Simulation summary

PBEsol (partly with r2SCAN force constants) + T-matrix and Boltzmann transport run on alpha-aluminum oxide, carbon substitutional on oxygen, neutral, 2 unpaired electrons, averaged over directions (remark: the same calculation in r2SCAN missed its lab check; leaves out scattering by the defect's spin or reorientation) finished: 300 K lattice thermal conductivity at a defect density of 1E17 cm-3 = 36.5 W/m·K, kL (300 K, defect conc. 1e18 cm⁻³) = 36.4 W/m·K, kL (300 K, defect conc. 1e19 cm⁻³) = 36.2 W/m·K, lattice heat conductivity for 1 × 10²⁰ defects per cubic centimetre at 300 K = 34.1 W/m·K, 300 K lattice thermal conductivity at a defect density of 1E21 cm-3 = 25.0 W/m·K
HSE06 on r2SCAN geometries run on amorphous In-Zn mixed oxide with a molar In-to-Zn ratio of 5:1, In atom (bonded to 5 O at 2.04 to 2.22 Å), defect-free, quenched sample 3 (remark: such values missed their lab check, which had only other elements; a learned potential made the glass) finished: quadrupole coupling constant C_Q of ¹¹⁵In = 256 MHz
rev-vdW-DF2 run on single Ge_Si defect in the first atomic layer of TiSi(210) (Si/Ti termination), axes b < c < a finished: Ge height above the topmost atoms of the clean surface = 0.09 Å, off-site relaxation distance of germanium = 0.10 Å, distance between Ge and the closest Si atom = 2.44 Å, distance between Ge and the closest Ti atom = 2.57 Å, partial charge on Ge from Bader analysis = -1.07 e, maximum atomic displacement d_max in the host = 0.03 Å
r2SCAN+rVV10 run on hydroxylated hexagonal La2O3(0001) at a coverage of 10.0 OH per nm², loss peak (mostly the O-H stretch of weakly hydrogen-bonded OH bonded to three La; the higher in wavenumber of 2 such) in the infrared difference spectrum (after less before, reacting groups only, field normal to the surface, 20 cm-1 line width) of the step O-H* + O-HfCl3* → (O)2HfCl2* + HCl (earlier: HfCl4 binds at O-H and loses Cl as HCl), 1.2 nm² cell (remark: such values missed their lab check in r2SCAN+rVV10; one of several forms of this termination; the product may have lower forms) finished: wave number (harmonic) = 3759 1/cm
r2SCAN+rVV10 on rev-vdW-DF2 geometries run on pristine (111) facet of Pt, ordered monolayer of the sulfonic acid C10H5F17O3S (R-SO3H → RSO3* + ½ H2, R = 1H,1H,2H,2H-perfluorodecyl) (remark: not checked against measurements; a small difference, which magnifies errors; at one density or more, includes a rearrangement of the surface) finished: reaction energy per additional molecule as coverage goes from 3.00 to 3.75 nm⁻² (negative if favourable) = -2.3 eV
r²SCAN run on AlN2Ti (space group I4_1/amd, no. 141), carbon interstitial migration, at rest C takes a site of N and pushes that atom out, at the highest saddle for diffusion in three dimensions, C next to 2 N and 1 Al and 1 Ti finished: q_Bader(C) = -1.00 e, volume of the C atom's Bader basin = 8.6 Å³
transition-state theory on RPBE//r2SCAN+rVV10 run on a-SiO2 with 4.1 OH/nm², reaction O-H* + O-B(OH)2* → (O)2B(OH)* + H2O (condensation; following O-H* + BCl3 → O-BCl2* + HCl and then O-BCl2* + H2O → O-BCl(OH)* + HCl and then O-BCl(OH)* + H2O → O-B(OH)2* + HCl; the grafted B is bonded to one O of the surface), 1.45 nm² cell (remark: not checked against measurements; one patch of a glass that a learned potential made) finished: decadic logarithm of the kinetic constant for passing over the barrier, k in s⁻¹, at 100 °C = 2.7, decadic logarithm of the kinetic constant for passing over the barrier, k in s⁻¹, at 200 °C = 4.7, decadic logarithm of the kinetic constant for passing over the barrier, k in s⁻¹, at 300 °C = 6.0, decadic logarithm of the kinetic constant for passing over the barrier, k in s⁻¹, at 400 °C = 6.9
PBEsol ΔSCF on r2SCAN+rVV10 geometries run on Mo(110) slab with a p(2×1) array of O adatoms in threefold-coordinated hollows (½ monolayer), N atom (bonded to 2 C and Zr, and to Mo of the surface; one of 3 alike) of intact adsorbed ZrCp(NMe2)3, coverage 0.89 per nm² (remark: not checked against measurements; at best metastable, as a reacted form is lower) finished: core-level N 1s binding-energy shift (relative to N bonded to 2 C and Zr in gaseous ZrCp(NMe2)3, a mean over 3 such atoms, after adding the adsorbate-free surface's work function) = 0.27 eV
optB86b-vdW run on few-layer WS2 (N = 3) in the AbA BaB AbA configuration, sites lettered from the bottom, anions in capitals (remark: not checked against measurements; this method probably binds layers somewhat too strongly) finished: per-interface interlayer cohesive energy = 25.30 meV/Å²
PBE0-D3(BJ)/SMD//B3LYP-D4 with no outer waters run on aqueous conversion of [Zn(C2H6O7P2)(H2O)4] (octahedral, singlet, ligand bound by 2 phosphoryl O, protonated at alcohol O and phosphoryl O ×2) to [Zn(C2H6O7P2)(H2O)3] (trigonal bipyramidal, singlet, ligand bound by 2 phosphoryl O, protonated at alcohol O and phosphoryl O ×2), balanced by liquid water; ligand, in any protonation state: 1-hydroxyethane-1,1-diphosphonate (remark: not checked against measurements) finished: ΔG° at 25 °C = 6.5 kJ/mol
harmonic transition-state theory on rev-vdW-DF2 run on reaction Ru(C2H5)Cp(CO)2* → Ru(C2H5)(CO)2* + (Cp)* on Ru(0001) precovered with 3.1 C2H5 per nm², 1.59 nm² cell (remark: this method missed its lab check on clean surfaces' barriers; the barrier may be too high, as the path starts above the reactants' lowest state; the path may rise further; only an estimate, as no saddle converged; may be too fast, as any rise to the separated fragments isn't counted) finished: log10 of the forward rate constant in s⁻¹ at 200 °C = 5.9, log10 of the forward rate constant in s⁻¹ at 300 °C = 7.2, log10 of the forward rate constant in s⁻¹ at 400 °C = 8.2
r2SCAN + T-matrix run on boron nitride (space group F-43m, no. 216), zinc interstitial defect, charge +2 (remark: not checked against measurements; the defect's scattering is probably a little low; a charged defect's resonance can depend on the cell's size) finished: lowest-lying phonon scattering resonance frequency, phase-shift derived, sharp or broad = 4.9 THz
CCSD(T) with measured sublimation enthalpies and rev-vdW-DF2's formation energy of the solid run on reaction Ti(CH3)Cl3(g) + 7/2 [AlH(CH3)2]2(g) → TiAl(s) + 3 Al(CH3)3(g) + 3 Al(CH3)2Cl(g) + 7/2 H2(g) finished: ΔH_rxn(298 K) = 0.89 eV
PBEsol at r2SCAN's lattice run on 4H-silicon carbide, carbon–nitrogen complex (C_Si–N_C), 4H polytype, charge -1, Cs symmetry, atom: the defect's N, with 3 Si as neighbours finished: highest single-atom vibrational wavenumber with all other atoms frozen = 750 1/cm
RPBE ΔSCF on r2SCAN+rVV10 geometries run on pristine gold (111) substrate, Si atom (in C3H9Si; bonded to 3 C, and to Au of the surface) of the adsorbed product of the step SiMe3(NMe2) → SiMe3* + NMe2*, coverage 0.86 per nm² (remark: its lab check passed, but had no case like this; the real surface's full reconstruction is left out; the product may have lower forms) finished: EB(Si 2p3/2) (EF = 0, calibrated to one experimental line) = 99.43 eV
binary-encounter-Bethe (BEB) theory on G0W0 levels//ωB97X-D3(BJ) run on gaseous SiMe3(OPh), name: trimethyl(phenoxy)silane (remark: not checked against measurements) finished: total ionisation cross section σ_ion for 10 eV electrons = 0.366 Å², total ionisation cross section σ_ion for 12 eV electrons = 1.34 Å², total ionisation cross section σ_ion for 15 eV electrons = 4.06 Å², total ionisation cross section σ_ion for 20 eV electrons = 10.4 Å², total ionisation cross section σ_ion for 30 eV electrons = 19.5 Å², total ionisation cross section σ_ion for 50 eV electrons = 26.9 Å²